First-principles data

bare Ir(111) surface, ordered monolayer of the amine C4H11N (R-NH2 → RNH2*, R = butyl), 5.24 molecules per square nanometre, with 1 in the computational cell | rev-vdW-DF2 | number of gauche torsions along the tails, Ng 0 per cell | avg. no. of bonds to substrate 1 per molecule | N(molecule)–Ir(surface) bond length 2.19 angstrom